| Formula | System | Theory | Remark | Result |
|---|---|---|---|---|
| gas-phase protolysis Ru(MeCp)2 + HI → Ru(MeCp)I + MeCpH | MeCpH: 1-methylcyclopentadiene | transition-state theory with Eckart tunneling on PW6B95-D3(BJ)//ωB97X-D3(BJ) | the same calculation in ωB97M-V missed its lab check on rates | log10 of the rate constant in cm³ molecule⁻¹ s⁻¹ (100 °C, high-pressure limit) -29.4; log10 of the rate constant in cm³ molecule⁻¹ s⁻¹ (200 °C, high-pressure limit) -24.8; log10 of the rate constant in cm³ molecule⁻¹ s⁻¹ (300 °C, high-pressure limit) -22.6; log10 of the rate constant in cm³ molecule⁻¹ s⁻¹ (400 °C, high-pressure limit) -21.2 |
| gaseous CoCl2Br | name: bromodichlorocobalt | binary-encounter-Bethe (BEB) theory on G0W0 levels//ωB97X-D3(BJ) | not checked against measurements | total electron-impact ionization cross section at 100 eV 13.2 Å²; total electron-impact ionization cross section at 200 eV 10.7 Å²; total electron-impact ionization cross section at 500 eV 6.45 Å²; total electron-impact ionization cross section at 1000 eV 3.98 Å² |